hybrid DFT (HSE06) predicts that the F_O–F_O center in rutile (TiO2) (charge 0, spin 1, about C2 symmetry, nucleus: F with 3 Ti at 2.12 to 2.14 Å, part of the defect, 4.06 Å from the atom with the most spin, mean of 2 alike) (remark: in a test radical the isotropic part was over 25% off the all-electron value) has a ¹⁹F hyperfine A-tensor eigenvalue with the smallest absolute value of -0.48 MHz, an intermediate-magnitude principal value of the ¹⁹F hyperfine tensor of -0.52 MHz, a ¹⁹F principal hyperfine coupling constant (largest in magnitude) of 0.97 MHz and a core spin-polarization component of the ¹⁹F isotropic HFCC of 0.03 MHz.
hybrid DFT (HSE06) predicts that the F_O–C_O center in α-Al2O3 (charge 0, spin 1/2, about C1 symmetry, nucleus: F with 2 Al at 1.84 to 1.90 Å, part of the defect, 2.71 Å from the atom with the most spin) (remark: in a test radical the isotropic part was over 25% off the all-electron value) has a ¹⁹F hyperfine A-tensor eigenvalue with the smallest absolute value of 2.57 MHz, an intermediate-magnitude principal value of the ¹⁹F hyperfine tensor of -10.9 MHz, a ¹⁹F principal hyperfine coupling constant (largest in magnitude) of -12.1 MHz and a core spin-polarization component of the ¹⁹F isotropic HFCC of -0.67 MHz.